{"compound": "rock-salt gallium phosphide", "method": "HSE06", "computed bandgap energy [eV]": 0.00, "experimental value": "GaP (sphalerite, F-43m): band gap 2.24 eV (298 K)"}
{"compound": "PtGeTe (010) surface", "space_group": "Pca2_1", "system": "6.3 Å thin film", "method": "HISS", "computed bandgap energy [eV]": 1.04}
{"compound": "Zn2Au3Ti (110) surface", "space_group": "P4/mmm", "system": "4.3 Å thin film", "method": "PBEsol", "computed bandgap energy [eV]": 0.00}
{"compound": "antimony triselenide", "space_group": "P2_1/c", "method": "HSE06+D3(BJ)", "computed bandgap energy [eV]": 1.28, "experimental value": "Sb2Se3 (orthorhombic, Pnma): band gap 1.2 eV (0 K, approximate)"}
{"compound": "Sc3Ru3BP2", "space_group": "P-62m", "system": "(10-10) surface, 5.6 Å film", "method": "r²SCAN+SOC", "computed bandgap energy [eV]": 0.00}
{"compound": "Zr4I4Br3Cl", "space_group": "P1", "method": "r²SCAN+D3(BJ)", "computed bandgap energy [eV]": 0.40}
{"compound": "Mg2Cd3Se2Te3", "space_group": "Cm", "system": "(010) surface, 8.9 Å film", "method": "PBEsol", "computed bandgap energy [eV]": 1.83}
{"compound": "copper peroxide", "space_group": "R-3m", "system": "2D sheet, 1-layer-thick film", "method": "r²SCAN+D4", "computed bandgap energy [eV]": 0.00}
{"compound": "BaTeO4", "space_group": "P21/c", "system": "(001) surface, 6.8 Å film", "method": "LAK", "computed bandgap energy [eV]": 3.37}
{"compound": "IrV8", "space_group": "I4/mmm", "method": "HISS", "computed bandgap energy [eV]": 0.00}
{"compound": "Zr3Pd2In", "space_group": "P4/mmm", "system": "(110) surface, 6.6 Å film", "method": "HSE06", "computed bandgap energy [eV]": 0.00}
{"compound": "CdHg3S2Te2", "space_group": "Cm", "method": "HSE03", "computed bandgap energy [eV]": 0.00}